Simulation summary

Within r²SCAN+rVV10, the reaction Y-O + NH3 → Y-NH2 + H-O of one molecule with one Y-O bond in vitreous Y2Si2O7 (at one 2.39 Å Y–O bond chosen for a low-energy transition state, attacked Y bonded to 8 O, leaving O bonded to 1 Si and 2 Y at 92° and 112° to that bond, in the product) (remark: a learned potential made the glass; other bonds change too) is found to have an attacked-Y Bader charge of 2.26 e, a Bader charge q(O) of the leaving atom of -1.50 e, a Bader charge on the N atom of the molecule of -1.46 e and a net atomic charge of the transferred H from Bader analysis of 0.66 e.